Calculated properties

crystal	functional	remark	D(0 K) [eV]
the gas-phase dissociation Zn(OMe)⁻ → Zn + OCH3⁻	ωB97M-V//ωB97X-D3(BJ)	not checked against measurements	1.30